First-principles data

H/Ge(001)-(2×1), H-covered everywhere but the reaction site, reaction SiH2CH3* → SiH* + CH4(g) (elimination from an adsorbed fragment; the group's CH3 leaves with one of its own H atoms) at the two atoms of one dimer (Ge-SiH2CH3 and Ge-H), surface cell area 2.56 nm² by RPBE//r2SCAN+rVV10 (remark: not checked against measurements) => Ea, largest rise from a local minimum to a saddle point 2.79 eV
clean (110) surface of Cu, reaction SiH4 → SiH3* + H* (dissociative adsorption), surface cell area 1.08 nm² by r2SCAN+rVV10 (remark: this method missed its lab check on barriers; a barrierless path may exist) => activation barrier from the adsorbed state 0.02 eV, saddle-point energy relative to the separated reactants -0.98 eV, reverse barrier 0.19 eV
Si0.5Ge0.5(100), with OH on each dimer's Si and H on its Ge, on alternate sides of the row, etch step (*GeH)(*Si)2Si(OH) + H2O(g) → (*Si)2Si(OH)2 + *GeH2 (H2O breaking the Si-Ge dimer bond), at a site where one Si atom starts bonded to O at 1.66, Si at 2.35, Si at 2.37, Ge at 2.47 Å, 1.22 nm² cell by rev-vdW-DF2//r2SCAN+rVV10 (remark: r2SCAN+rVV10 missed its lab check on barriers; one random arrangement of the alloy) => intrinsic activation energy (relative to the adsorbed reactant) 1.26 eV, transition-state energy vs. reactants at infinite separation 0.67 eV, reverse barrier 1.59 eV
H-covered Ge(001)-2×1, reaction H* + H* → H2(g) (recombinative desorption) at neighbouring atoms of two dimers in one row (Ge-H and Sn-H), 2.56 nm² cell by HSE06-D3(BJ)//r2SCAN+rVV10 (remark: r2SCAN+rVV10 missed its lab check on barriers) => barrier height 1.47 eV, activation energy of the reverse reaction starting from the adsorbed products 0.32 eV